First-principles data

Sr2CaWO6 [P21/c], (011) surface / r2SCAN (remark: perhaps lowered by a distortion) / surface energy: 1.24 J/m²
Sc5AsS4(010) surface [Immm] / r2SCAN / surface energy: 0.65 J/m²
ReRu3(10-10) surface [P63/mmc] / r2SCAN / surface energy: 3.03 J/m²
NbW5(110) surface [Cmmm] / r²SCAN+rVV10 / surface energy: 4.01 J/m²
Zr2Cd [I4/mmm], (001) surface / r2SCAN / surface energy: 1.37 J/m²
CrUO4(010) surface [Pbcn] / r2SCAN / surface energy: 1.71 J/m²
Sc5Rh(201) surface [C2/m] / PBEsol / surface energy: 1.37 J/m²
Sr2AsCl(0001) surface [R-3m] / r²SCAN+rVV10 / surface energy: 0.44 J/m²